## monoclinic ordered GeS0.5Te0.375Se0.125 [Cm]
PET-MAD-S 1.6 (machine-learned potential) results
remark: doubtful: it includes the strain energy of another functional's geometry
energy of mixing from Ge2SSe and Ge2STe in the Pmn21 structure: 3.527 meV/atom